DFT results

When the reaction 1/2 [RhCl(PF3)2]2(g) + 1/4 Si2H6(g) → Rh(s) + 2 PF3(g) + 1/2 SiCl2(g) + 3/4 H2(g) is calculated with rev-vdW-DF2 (remark: this method missed its lab check, putting depositions too far uphill), the reaction energy from total electronic energies is 0.93 eV, the Gibbs free energy of reaction at 200 °C and 1 bar partial pressure of each gas is -1.08 eV, the Gibbs free energy of reaction at 300 °C and 1 bar partial pressure of each gas is -1.46 eV and the Gibbs free energy of reaction at 400 °C and 1 bar partial pressure of each gas is -1.83 eV.

When the reaction Ir(C2H4)2Cp(g) + 9/2 N2H4(g) → Ir(s) + 9 HCN(g) + 11 H2(g) is calculated with rev-vdW-DF2 (remark: this method missed its lab check, putting depositions too far uphill), the reaction energy from total electronic energies is 9.57 eV, the Gibbs free energy of reaction at 200 °C and 1 bar partial pressure of each gas is -2.95 eV, the Gibbs free energy of reaction at 300 °C and 1 bar partial pressure of each gas is -4.96 eV and the Gibbs free energy of reaction at 400 °C and 1 bar partial pressure of each gas is -6.99 eV.

When the reaction Ru(cymene)(tmm)(g) → Ru(s) + 9 C(s) + 5 CH4(g) (cymene: p-cymene, tmm: trimethylenemethane) is calculated with r²SCAN+rVV10//rev-vdW-DF2 (remark: this method missed its lab check, putting depositions too far uphill), the reaction energy from total electronic energies is -5.64 eV, the Gibbs free energy of reaction at 200 °C and 1 bar partial pressure of each gas is -8.26 eV, the Gibbs free energy of reaction at 300 °C and 1 bar partial pressure of each gas is -8.75 eV and the Gibbs free energy of reaction at 400 °C and 1 bar partial pressure of each gas is -9.21 eV.

We ran RPBE//rev-vdW-DF2 on the reaction MoOCl4(g) + Si2H6(g) → Mo(s) + 2 SiCl2(g) + 3 H2(g) + 1/2 O2(g) (remark: this method missed its lab check, putting depositions too far uphill) and found that its reaction energy from total electronic energies is 2.76 eV, its Gibbs free energy of reaction at 200 °C and 1 bar partial pressure of each gas is 0.36 eV, its Gibbs free energy of reaction at 300 °C and 1 bar partial pressure of each gas is -0.09 eV and its Gibbs free energy of reaction at 400 °C and 1 bar partial pressure of each gas is -0.54 eV.